First-principles data

half-Heusler LiZnAs in F-43m
functional: PBE
bulk modulus: 54 GPa

cubic FeCo3 in Pm-3m, cubic
functional: PBEsol
volume: 10.6 Å³ per atom

alpha-BeO (10-10) surface, 4.7 Å film
functional: PBE
remark: doubtful: it includes the strain energy of another functional's geometry
surface energy: 0.87 J/m²

cubic HfP (0 0 1) surface in Fm-3m, cubic, 7.9 Å film
functional: PBE
surface energy: 0.73 J/m²

NbAl12 in Im-3, Ga substituting for Al, 1 in 24
functional: PET-MAD-S 1.6 (machine-learned potential)
substitution energy: 0.01 eV

Cr2AlB2 in Cmmm, Cd substituting for Al, 1 in 5
functional: PBE
density of states within about 0.4 eV of the Fermi level: 0.594 states/eV per atom

orthorhombic AlGa2As2Sb in Imm2, orthorhombic
functional: SevenNet-0 (machine-learned potential)
bulk modulus: 52 GPa

ZrSnS2Se2 in P3m1, Br substituting for S (next to 3 Sn), 1 in 8
functional: LDA
remark: doubtful
net spin moment of the cell: 0.000 μB
largest spin moment on one atom: 0.000 μB